Calculated properties

Y2SnF8 (space group C2/m, No. 12) by r2SCAN -> average net Bader charge per Y atom 2.42 e, average net Bader charge per Sn atom 1.69 e, average net Bader charge per F atom -0.82 e
NiCo(PO4)2 (space group P2_1/m, No. 11) by r²SCAN+U -> average net Bader charge per Ni atom 1.56 e, average net Bader charge per Co atom 1.84 e, average net Bader charge per P atom 3.87 e, average net Bader charge per O atom -1.39 e
KPb2LaBr8 (space group P2/m, No. 10) by r²SCAN+rVV10 -> average net Bader charge per K atom 0.84 e, average net Bader charge per Pb atom 1.24 e, average net Bader charge per La atom 2.03 e, average net Bader charge per Br atom -0.67 e
CaAl2P2 (space group P6_3/mmc, No. 194) by r2SCAN -> average net Bader charge per Ca atom 1.43 e, average net Bader charge per P atom -2.21 e
ordered K0.5Li1.5O (space group P2_1/c, No. 14) by r2SCAN -> average net Bader charge per K atom 0.77 e, average net Bader charge per Li atom 0.87 e, average net Bader charge per O atom -1.69 e
NiPdCu2 (space group P4/mmm, No. 123) by r2SCAN -> average net Bader charge per Ni atom 0.05 e, average net Bader charge per Pd atom -0.29 e, average net Bader charge per Cu atom 0.12 e
Sc4MgGa5 (space group P4/mmm, No. 123) by r2SCAN -> average net Bader charge per Sc atom 1.37 e, average net Bader charge per Mg atom 1.57 e, average net Bader charge per Ga atom -1.41 e
C12H10CuN6O3 (space group P-1) by r²SCAN+rVV10 -> average net Bader charge per Cu atom 1.12 e, average net Bader charge per C atom 0.43 e, average net Bader charge per O atom -1.22 e, average net Bader charge per N atom -0.78 e, average net Bader charge per H atom 0.21 e